Computed values

- Ti2SiGe (Pmn21), (100) surface, 9.2 Å film: DFT-LDA work function Φ 4.2 eV